Within DFT-HSE06, tetragonal Al₄PtSi (P4/mmm) is found to have a density of states within about 0.2 eV of the Fermi energy of 0.166 states/eV per atom. Zr4Nb4Mo (I4/mmm) was studied in DFT-PBEsol, where its density of states within about 0.2 eV of the Fermi energy equals 1.481 states/eV per atom. rhombohedral La₂Mg₂Pt₃ (R-3m) was studied in DFT-PBEsol, where its density of states within about 0.2 eV of the Fermi energy equals 0.539 states/eV per atom. Within DFT-PBEsol, monoclinic Ag₉Cu (C2/m) (uniaxial [001] strain of +2%, laterally clamped) is found to have a density of states within about 0.2 eV of the Fermi energy of 0.244 states/eV per atom, a strain-induced change in total energy of 3.260 meV/atom and an axial stress under uniaxial loading (tensile positive) of 3.262 GPa.